First-principles data

| compound | case | method | kinetic energy of the oxygen atom's motion normal to the surface at 7.44 fs into the trajectory [eV] | kinetic energy of the oxygen atom's motion normal to the surface at 17.3 fs into the trajectory [eV] | kinetic energy of the oxygen atom's motion normal to the surface at 31.3 fs into the trajectory [eV] | kinetic energy of the oxygen atom's motion normal to the surface at 49.21 fs into the trajectory [eV] | kinetic energy of the oxygen atom's motion normal to the surface at 76.21 fs into the trajectory [eV] |
|---|---|---|---|---|---|---|---|
| clean Cu(111) surface after addition of 6.1 O/nm² | recoil ejection of O from the surface, outermost O atom with 3 O-Cu bonds to the surface, 4.79 eV recoil along the outward surface normal, 0.66 nm² cell, 0 K, single trajectory | r2SCAN molecular dynamics | 3.40 | 1.69 | 0.79 | 0.40 | 0.22 |